DFT results

[transition-state theory on rev-vdW-DF2//r2SCAN+rVV10] bare Ru(0001) surface, reaction [C2H3O2]* + Ru(tmm)(CO)3 → [C2H3O2]Ru(tmm)(CO)2* + CO (Ru(tmm)(CO)3 = tricarbonyl(trimethylenemethane)ruthenium) at a full inhibitor layer of acetic acid (bound by AcOH → C2H3O2* + ½ H2; 7.6 per nm²), supercell area 1.57 nm², p_gas = 10 Pa (remark: not checked against measurements; an unconfirmed saddle; with estimated vibrations): Arrhenius activation energy of the surface reaction starting from the adsorbed state at 250 °C = 2.26 eV, log10 of the first-order rate constant for reaction of the adsorbed species, in s⁻¹, at 250 °C = -9.3, log10(k_rev/s⁻¹) at 250 °C = 7.2, log10 of the fraction of impinging molecules that react at 250 °C = -25.0
[r2SCAN on HSE06 geometries] wurtzite AlN (P63mc, no. 186), point defect B_Al, net charge +1, electron spin 1/2, roughly Cs local symmetry: net spin magnetization summed over all Al sites = 0.01 electrons, net spin magnetization summed over all B sites = 0.00 electrons, net spin magnetization summed over all N sites = 0.99 electrons
[r2SCAN+rVV10//rev-vdW-DF2] CN/Mo(111), cell cross-section 1.2 nm^2 (remark: the surface itself rearranges; at best metastable in rev-vdW-DF2; a forced packing, past saturation; lies above a mixture of thinner and denser layers in rev-vdW-DF2): adlayer formation energy per adsorbate at 16.6 nm⁻², from CH4(g), NH3(g) and H2(g) = 2.49 eV
[ωB97M-V//ωB97X-D3(BJ)] the gas-phase abstraction Zn(C2H5)2 + H → Zn(CH3CH)(C2H5) + H2: Eckart tunnelling factor κ at 100 °C for the highest TS = 3.5, Eckart tunnelling factor κ at 200 °C for the highest TS = 2.2, Eckart tunnelling factor κ at 300 °C for the highest TS = 1.7, Eckart tunnelling factor κ at 400 °C for the highest TS = 1.5